Calculated properties

Calculations on Co(CH2CHCH2)(CO)3/SiHCl3/H2 thermal ALD of CoSi2 (dosed in that order) on Co/Si-terminated CoSi2(110) (doses: 10 Pa for 2 s then 100 Pa for 10 s then 100 Pa for 10 s, with 5 s purges) with a mean-field microkinetic model on rev-vdW-DF2 (worse than guessing on published processes) (remark: this model missed its lab check; the model has no sink for the precursor's carbon, so any that stays limits growth; some by-products' volatility is assumed; no growth of CoSi2; that may be false, as this functional puts deposition too far uphill) yield a net Co growth per cycle at 100 °C of 0.00 atoms/nm² and a net Si growth per cycle at 100 °C of 0.00 atoms/nm².
Calculations on thermal ALD of Co on Co(0001) from CoCp(CO)2, then HCHO (doses: 10 Pa for 2 s then 100 Pa for 10 s, with 5 s purges) with a mean-field microkinetic model on RPBE//rev-vdW-DF2 (worse than guessing on published processes) (remark: this model missed its lab check; the model has no sink for the precursor's carbon, so any that stays limits growth; saturation is unsure, as dense layers rebuild the surface; no growth of Co, with solid C favoured; that may be false, as this functional puts deposition too far uphill) yield a net Co growth per cycle at 100 °C of 0.00 atoms/nm², a net Co growth per cycle at 200 °C of 0.014 atoms/nm² and a net Co growth per cycle at 300 °C of 0.088 atoms/nm².